Compound, Case, Theory, Remark, Result
"free-standing ZrO2 slab (parent phase: polar orthorhombic Pca21, orientation: (101), cation layers: 12)", "polar axis c, with 3 H2O taken up on each face and 1 × (H⁺ taken off on the positive face and H⁺ added on the negative face) per 37 Å² cell", r²SCAN+rVV10, not checked against measurements, mean metal–H2O distance for H2O bonded to 1 metal atom at the negative polar face 2.39 Å; average Bader charge of H2O coordinated to 1 cation on the negatively polarized surface 0.00 e
freestanding (001)-oriented tetragonal HfO2 (P42/nmc) thin film with a thickness of 6 cation layers, "indexed on a 3.6 × 3.6 × 5.2 Å cell, with 2 H2O taken up on each face per 25 Å² cell", r²SCAN+rVV10, "not checked against measurements; the film left that phase as it relaxed, and what it became depends on the search; sensitive to the arrangement of H", mean d(cation–H2O) for H2O bonded to 1 cation on the face with higher E_vac 2.32 Å; avg. Bader charge of 1-fold cation-coordinated H2O on the slab face with higher E_vac 0.02 e
"freestanding (100)-oriented film of θ-phase Al2O3 (C2/m, 6 cation layers thick)", "indexed on a 11.8 × 2.9 × 5.6 Å cell, 2×1 cell, with 2 H2O taken up on each face per 33 Å² cell", r²SCAN+rVV10, not checked against measurements, mean surface M–(μ_1-H2O) distance 1.98 Å; mean Bader charge of surface μ_1-H2O -0.05 e
a free-standing (101) film of 8 cation layers cut from polar orthorhombic (Pca21) Hf0.5Zr0.5O2, "polar axis c, Hf and Zr in alternate planes, with 2 H2O taken up on each face per 37 Å² cell", r²SCAN+rVV10, not checked against measurements; it may have no barrier to the lower form; only metastable, mean bond distance of H2O with 1 neighboring cation at the surface with positive polarization charge 2.32 Å; mean Bader charge on H2O bonded to 1 cation at the positive polar face 0.01 e